First-principles data

* hydroxylated (101) face of α-cristobalite SiO2 with 4.9 OH nm⁻² present as single silanols, band of the Si-O stretch of OH bonded to Si (mixed with the motion of the slab's own bonds; bend of OH bonded to Si; the higher in wavenumber of 2 such; 5 modes per cell) at the reacting site after the step O-H* + HfCp2Cl2 → O-Hf(C5H5)2Cl* + HCl, 1.6 nm² supercell: GGA-PBEsol (remark: not checked against measurements; the product may have lower forms; rough, from few k-points) infrared intensity (per cell, summed over both in-plane directions) 400 km/mol